Simulation summary

Crystal, Symmetry, System, Functional, Remark, Result
MgO, Fm-3m, "vacancy of Mg, charge -1, spin 1/2, about C4v symmetry", PBEsol on HSE06 geometries, "HSE06, which gave the structure, may spread the hole too far", net unpaired spin on all magnesium atoms combined -0.01 electrons; net unpaired spin on all oxygen atoms combined 1.01 electrons
α-quartz SiO₂, "P3₂21, trigonal", "magnesium replacing silicon next to phosphorus replacing silicon, charge state 0, total spin 1/2, approximate point group C1", DFT-HSE06, "HSE06, which gave the structure, may spread the hole too far", net unpaired spin on all magnesium atoms combined -0.01 electrons; net unpaired spin on all oxygen atoms combined 1.01 electrons; net unpaired spin on all phosphorus atoms combined 0.00 electrons; net unpaired spin on all silicon atoms combined -0.01 electrons